DFT results

## a-HfO$_{2}$ slab with 6.7 surface OH per nm², tris(cyclopentadienyl)lanthanum adsorbed on a full inhibitor layer of (dimethylamino)trimethylsilane (bound by SiMe3(NMe2) + H* → SiC3H9* + C2H7N; 2.5 per nm²), less one molecule per cell,, 1.19 nm² surface unit cell, gas-phase pressure of 10 Pa
transition-state theory on ωB97M-V//r2SCAN+rVV10 results
remark: not checked against measurements; one patch of a glass that a learned potential made; with estimated vibrations
log10(θ) at adsorption-desorption equilibrium for the intact molecule, 250 °C, reactions ignored: -1.4

## bare (100) face of TiN, Mo(CO)6 adsorbed on a full inhibitor layer of 1,3-dimethylimidazol-2-ylidene (bound by IMe → C5H7N2* + ½ H2; 3.4 per nm²), less one molecule per cell,, lateral cell area: 1.78 nm²
transition-state theory on rev-vdW-DF2//r2SCAN+rVV10 results
remark: not checked against measurements; with estimated vibrations
Arrhenius activation energy for molecular desorption (250 °C): 0.75 eV
log10 of the molecular desorption rate constant in s⁻¹ at 150 °C: 10.0
log10 of the molecular desorption rate constant in s⁻¹ at 250 °C: 11.7
log10 of the molecular desorption rate constant in s⁻¹ at 350 °C: 12.8

## a-SiO$_{2}$ slab with 4.1 surface OH per nm², reaction O-H* + MoCl5 → O-MoCl4* + HCl at a full inhibitor layer of octylphosphonic acid (bound by OctPO3H2 + OH* → PC8H18O3* + H2O; 4.1 per nm²), less one molecule per cell,, 1.45 nm² surface unit cell, gas-phase pressure of 10 Pa
transition-state theory on optB88-vdW//r2SCAN+rVV10 results
remark: not checked against measurements; an unconfirmed saddle; one patch of a glass that a learned potential made; the reference layer relaxed to a lower form; the slab has a lower form; with estimated vibrations
k$_{B}$ T² d ln k/dT for the reaction from the adsorbed state at 400 °C: 1.15 eV
lg(k/s⁻¹) for the reaction starting from the adsorbed state, 400 °C: 3.2
base-10 logarithm of the reverse rate coefficient in s⁻¹ at 400 °C: 1.6
log10 of the reaction probability per surface collision at 400 °C: -7.5

## bare Ru(0001) surface, full inhibitor layer of pinacolborane (bound by HBpin → BC6H12O2* + ½ H2), in-plane cell area 1.57 nm², areal density of 2.5 molecules/nm²
r2SCAN+rVV10 results
mean Q$_{Bader}$ of a molecule's largest adsorbed fragment: -0.17 e